HgPb<sub>2</sub>SnS<sub>4</sub> in C2/m, #12
functional: PET-OMat-S (machine-learned potential)
remark: without LO-TO splitting
ω<sub>max</sub>(Γ): 223 cm^-1

Ti<sub>3</sub>Mo<sub>4</sub> in I4/mmm, #139, +1.6% (001) biaxial strain, out-of-plane dimension fixed
functional: PET-MAD-S 1.6 (machine-learned potential)
strain energy per atom: 9.202 meV/atom
half-trace of the in-plane stress tensor (compression negative): 5.577 GPa